{"compound": "Si vacancy with added 2 H near the interface of nitrided SiO2 on 4H-SiC(11-20)", "system": "2.2 Å into the 4H-SiC from interface 1", "method": "r2SCAN meta-GGA", "remark": "one site in one model; a broken-symmetry spin state; not checked against measurements", "binding energy (positive if bound) relative to 2 free H atoms (charge -1 before and after) [eV]": 8.53}
{"compound": "model 2 of an O vacancy with added 2 H near the a-SiO₂/a-InGaZnO₄ interface", "system": "5.7 Å into the amorphous SiO2 from interface 2", "method": "HISS", "remark": "one site in one model; includes a wider rearrangement of the stack; the passivant doesn't stay bonded at the defect; an unsure charge correction; its depth differs with its charge; not checked against measurements", "binding energy (positive if bound) relative to 2 free H atoms (Fermi level at the VBM of amorphous InGaZnO4) [eV]": 9.60, "binding energy (positive if bound) relative to 2 free H atoms (Fermi level at mid-gap of amorphous InGaZnO4) [eV]": 6.05}
{"compound": "near-interface N vacancy complexed with 2 H atoms at Al₂SiO₅/GaN(0001)", "system": "1.5 Å into the GaN from interface 1, the Ga face, (0001), of GaN against Al2SiO5", "method": "HISS", "remark": "one site in one model; the defect moves or rebonds away from this site; includes a wider rearrangement of the stack; not checked against measurements", "binding energy (positive if bound) relative to 2 free H atoms (charge +3 before and after) [eV]": 3.37, "binding energy (positive if bound) relative to 2 free H atoms (charge +2 before and after) [eV]": 3.38, "binding energy (positive if bound) relative to 2 free H atoms (Fermi level at mid-gap of GaN) [eV]": 3.37}
{"compound": "V_O with 2 added H near the a-HfO₂/a-SiO₂ interface", "system": "5.5 Å into the amorphous SiO2 from interface 1", "method": "HISS", "remark": "one site in one model; the passivant doesn't stay bonded at the defect; its depth differs with its charge; not checked against measurements", "binding energy (positive if bound) relative to 2 free H atoms (charge +2 before and after) [eV]": 7.15, "binding energy (positive if bound) relative to 2 free H atoms (Fermi level at the VBM of amorphous HfO2) [eV]": 9.54, "binding energy (positive if bound) relative to 2 free H atoms (Fermi level at mid-gap of amorphous HfO2) [eV]": 4.66}